Computed values

Within HSE06+SOC, hole-type charge carriers in triclinic Sr$_4$Hf$_3$ZrO$_{12}$ (P$\bar{1}$) is found to have a highest power factor over relaxation time (900 K) of 56 ×10¹⁰ W/(m K² s). Within HSE06+SOC, electrons in the conduction band of hexagonal WSe$_2$ (P$\bar{6}$m2) is found to have a highest power factor over relaxation time (300 K) of 16 ×10¹⁰ W/(m K² s), a highest power factor over relaxation time (600 K) of 53 ×10¹⁰ W/(m K² s) and a highest power factor over relaxation time (900 K) of 88 ×10¹⁰ W/(m K² s). Hole-type charge carriers in high-BaSi$_2$O$_5$ was studied in HSE06+SOC (remark: The holes are so heavy that they may hop rather than move in bands, which the calculation assumes), where its highest power factor over relaxation time (300 K) equals 2.9 ×10¹⁰ W/(m K² s) and its highest power factor over relaxation time (600 K) equals 4.6 ×10¹⁰ W/(m K² s). Hole-type charge carriers in trigonal ZnS (P3m1) was studied in HSE06+SOC, where its highest power factor over relaxation time (with a coefficient of at least 100 microvolt per K, 300 K) equals 9.2 ×10¹⁰ W/(m K² s). Holes in TiFeCoGa (F-43m) was studied in HSE06+SOC, where its highest power factor over relaxation time (300 K) equals 8.0 ×10¹⁰ W/(m K² s), its highest power factor over relaxation time (600 K) equals 22 ×10¹⁰ W/(m K² s) and its highest power factor over relaxation time (900 K) equals 39 ×10¹⁰ W/(m K² s). Hole-type charge carriers in triclinic Cs$_2$Hg$_3$Sn$_2$S$_8$ (P$\bar{1}$) was studied in r²SCAN+SOC, where its highest power factor over relaxation time (600 K) equals 18 ×10¹⁰ W/(m K² s) and its highest power factor over relaxation time (900 K) equals 23 ×10¹⁰ W/(m K² s). Within r²SCAN+SOC, holes in NH4CsF2 (Pnma) (remark: The holes are so heavy that they may hop rather than move in bands, which the calculation assumes) is found to have a highest power factor over relaxation time (300 K) of 6.7 ×10¹⁰ W/(m K² s), a highest power factor over relaxation time (600 K) of 8.8 ×10¹⁰ W/(m K² s) and a highest power factor over relaxation time (900 K) of 8.5 ×10¹⁰ W/(m K² s). Within r²SCAN+SOC, holes in Sr2SnO4 (P42/ncm) (remark: The holes are so heavy that they may hop rather than move in bands, which the calculation assumes) is found to have a highest power factor over relaxation time (300 K) of 12 ×10¹⁰ W/(m K² s), a highest power factor over relaxation time (600 K) of 14 ×10¹⁰ W/(m K² s) and a highest power factor over relaxation time (900 K) of 15 ×10¹⁰ W/(m K² s). Within r²SCAN+SOC, hole-type charge carriers in rhombohedral Sb$_4$Se$_3$ (R$\bar{3}$m) (remark: The undoped crystal's own electrons and holes change the coefficient by 10 μV/K or more up to 10²⁰ per cm³ at 300 K, up to 10²⁰ at 600 K and up to 10²⁰ at 900 K, and the second set's often at heavier doping and lower temperature too. Those values, of which some even have their sign reversed, hang on the overlap, and on giving electrons and holes the same relaxation time. r2SCAN can close a real gap. HSE06 gives these bands no gap) is found to have a highest power factor over relaxation time (300 K) of 2.7 ×10¹⁰ W/(m K² s), a highest power factor over relaxation time (600 K) of 1.3 ×10¹⁰ W/(m K² s) and a highest power factor over relaxation time (900 K) of 0.63 ×10¹⁰ W/(m K² s). Electrons in the conduction band of trigonal W$_2$MoTe$_4$Se$_2$ (P3m1) was studied in r²SCAN+SOC (remark: The undoped crystal's own electrons and holes change the coefficient by 10 μV/K or more up to 10¹⁸ per cm³ at 300 K, up to 10¹⁹ at 600 K and up to 10²⁰ at 900 K, and the second set's often at heavier doping and lower temperature too. Those values hang on the gap, and on giving electrons and holes the same relaxation time. r2SCAN usually makes a gap too narrow. HSE06 gives these bands a gap of 0.38 eV), where its highest power factor over relaxation time (with a coefficient of at least 100 microvolt per K, 900 K) equals 13 ×10¹⁰ W/(m K² s). Within r²SCAN+SOC, electrons in Bi2GeO5 (C2/c) is found to have a highest power factor over relaxation time (600 K) of 11 ×10¹⁰ W/(m K² s) and a highest power factor over relaxation time (900 K) of 13 ×10¹⁰ W/(m K² s). Within HSE06+SOC, electrons in the conduction band of 57R-SiC is found to have a highest power factor over relaxation time (with a coefficient of at least 100 microvolt per K, 300 K) of 4.2 ×10¹⁰ W/(m K² s) and a highest power factor over relaxation time (with a coefficient of at least 100 microvolt per K, 600 K) of 27 ×10¹⁰ W/(m K² s). Within r²SCAN+SOC, hole-type charge carriers in trigonal BiInWO$_6$ (P$\bar{3}$1c) is found to have a highest power factor over relaxation time (with a coefficient of at least 100 microvolt per K, 900 K) of 22 ×10¹⁰ W/(m K² s). Within HSE06+SOC, electrons in the conduction band of cubic antiperovskite PdCu$_3$N is found to have a highest power factor over relaxation time (300 K) of 15 ×10¹⁰ W/(m K² s), a highest power factor over relaxation time (600 K) of 33 ×10¹⁰ W/(m K² s) and a highest power factor over relaxation time (900 K) of 57 ×10¹⁰ W/(m K² s). Within HSE06+SOC, electrons in the conduction band of rhombohedral Ba$_4$ZrTi$_3$O$_{12}$ (R$\bar{3}$m) is found to have a highest power factor over relaxation time (300 K) of 4.1 ×10¹⁰ W/(m K² s). Hole-type charge carriers in orthorhombic NaHgPO$_4$ (Cmcm) was studied in HSE06+SOC, where its highest power factor over relaxation time (300 K) equals 23 ×10¹⁰ W/(m K² s), its highest power factor over relaxation time (600 K) equals 42 ×10¹⁰ W/(m K² s) and its highest power factor over relaxation time (900 K) equals 48 ×10¹⁰ W/(m K² s). Hole-type charge carriers in elpasolite-type (NH$_4$)$_2$NaInF$_6$ was studied in HSE06+SOC (remark: The holes are so heavy that they may hop rather than move in bands, which the calculation assumes), where its highest power factor over relaxation time (300 K) equals 20 ×10¹⁰ W/(m K² s). Within HSE06+SOC, hole-type charge carriers in monoclinic FePS (P2$_1$/c) is found to have a highest power factor over relaxation time (with a coefficient of at least 100 microvolt per K, 300 K) of 7.4 ×10¹⁰ W/(m K² s). Within r²SCAN+SOC, hole-type charge carriers in monoclinic La$_2$Si$_2$O$_7$ (P2$_1$/c) is found to have a highest power factor over relaxation time (300 K) of 8.3 ×10¹⁰ W/(m K² s). Within r²SCAN+SOC, electrons in InV3O9 (C2/c) is found to have a highest power factor over relaxation time (600 K) of 8.9 ×10¹⁰ W/(m K² s) and a highest power factor over relaxation time (900 K) of 9.2 ×10¹⁰ W/(m K² s). Within HSE06+SOC, hole-type charge carriers in cubic Ni$_2$Sc$_2$O$_7$ (Fd$\bar{3}$m) is found to have a highest power factor over relaxation time (300 K) of 35 ×10¹⁰ W/(m K² s), a highest power factor over relaxation time (600 K) of 63 ×10¹⁰ W/(m K² s) and a highest power factor over relaxation time (900 K) of 69 ×10¹⁰ W/(m K² s). Hole-type charge carriers in triclinic Sr$_3$Al$_4$O$_9$ (P$\bar{1}$) was studied in r²SCAN+SOC (remark: The holes are so heavy that they may hop rather than move in bands, which the calculation assumes), where its highest power factor over relaxation time (300 K) equals 6.2 ×10¹⁰ W/(m K² s), its highest power factor over relaxation time (600 K) equals 7.9 ×10¹⁰ W/(m K² s) and its highest power factor over relaxation time (900 K) equals 8.1 ×10¹⁰ W/(m K² s). Hole-type charge carriers in monoclinic BaS$_4$O$_{13}$ (C2/c) was studied in HSE06+SOC (remark: The holes are so heavy that they may hop rather than move in bands, which the calculation assumes), where its highest power factor over relaxation time (300 K) equals 5.1 ×10¹⁰ W/(m K² s), its highest power factor over relaxation time (600 K) equals 4.7 ×10¹⁰ W/(m K² s) and its highest power factor over relaxation time (900 K) equals 3.9 ×10¹⁰ W/(m K² s). Within HSE06+SOC, electrons in Ba3Sn2 (P43212) is found to have a highest power factor over relaxation time (300 K) of 9.0 ×10¹⁰ W/(m K² s), a highest power factor over relaxation time (600 K) of 14 ×10¹⁰ W/(m K² s) and a highest power factor over relaxation time (900 K) of 16 ×10¹⁰ W/(m K² s).